Li2AgIn [F-43m] by DFT-r2SCAN -> D(E) averaged from about 0.4 eV below to about 0.4 eV above EF 0.324 states/eV per atom
modderite (CoAs), (010) facet, d_slab = 7.0 Å by DFT-PBE -> D(E) averaged from about 0.4 eV below to about 0.4 eV above EF 0.874 states/eV per atom, near-EF spin polarization -12.25 %, maximum atom-resolved spin moment 0.291 μ_B
HfTiSi4 [F222] by PW91 -> D(E) averaged from about 0.4 eV below to about 0.4 eV above EF 0.345 states/eV per atom
Zr4CN3 [Pm-3m], neutral C interstitial, 32-atom cell by DFT-r2SCAN -> D(E) averaged from about 0.4 eV below to about 0.4 eV above EF 0.250 states/eV per atom